First-principles data

Crystal & Case & Method & Remark & Result \\
\hline
interstitial fluorine in a stack of a-HfO$_{2}$ and a-SiO$_{2}$ between (001)-oriented TiN electrodes, enriched by 1.7 O atoms per nm² & 2.0 Å from the electrode's outer plane at interface 2 (with the amorphous SiO2), 8.6×10¹³ per cm² & LAK & one site in one model & number of electrons transferred from the defect to the electrode (Bader) -0.54; Bader effective charge of the F atom (negative = electrons gained) -0.67 e \\
Nb_Hf in the TiN(001)/a-HfO$_{2}$/TiN(001) stack & interface #1, 2.1 Å from the electrode's outermost atomic layer, first shell of 1 N and 5 O, 8.6×10¹³/cm² & DFT-HSE06 & one site in one model & number of electrons transferred from the defect to the electrode (Bader) -0.31; Bader effective charge of the Nb atom (negative = electrons gained) 2.17 e \\
Cl on O's site in a stack of amorphous ZrO2 between TiN(001) electrodes with 5.2 more O per nm² & 2.1 Å from the electrode's outer plane at interface 1, at a site bonded to 1 Ti + 2 Zr, 8.6×10¹³ per cm² & LAK & one site in one model & number of electrons transferred from the defect to the electrode (Bader) 0.29; Bader effective charge of the Cl atom (negative = electrons gained) -0.70 e \\